Calculated properties

r²SCAN predicts that slip by 1/3[2-1-10] on (0001) in SiC in P6₃mc (4H polytype, shuffle set, free-hole concentration 10×10²⁰ cm⁻³) (remark: not checked against measurements) has a γus (normal relaxation only) of 4208 mJ/m², a u_max/u_slip on the γ-line, with relaxation only perpendicular to the slip plane of 0.5 and a peak restoring shear stress from the GSFE curve, normal-only relaxation of 44.37 GPa.